{"compound": "trigonal LaMgAuSb2", "space_group": "No. 156", "method": "r2SCAN+rVV10", "E_form [eV/atom]": -0.81}
{"compound": "rhombohedral K5AgP2", "space_group": "No. 166", "method": "r2SCAN+rVV10", "E_form [eV/atom]": -0.40}
{"compound": "monoclinic ReF4", "space_group": "No. 12", "method": "r2SCAN", "E_form [eV/atom]": -2.16}
{"compound": "TcBr3", "space_group": "C2/c", "method": "r2SCAN+rVV10", "E_form [eV/atom]": -0.50}